DFT results

Task: estimate the r²SCAN+rVV10 result for the reaction Si(NCO)4 → Si(NCO)3* + NCO* at a full inhibitor layer of aniline (bound by aniline → C6H6N* + ½ H2; 5.4 per nm²), less one molecule per cell, on pristine Cu(111) (1.48 nm² cell) (remark: a surface atom is drawn up, over an unknown barrier; an unconfirmed saddle).
Answer: Bader charge on the reacting Cu atom in the transition state 0.44 e, Bader charge on the reacting Si atom in the transition state 3.09 e and Bader charge on the reacting N atom in the transition state -1.44 e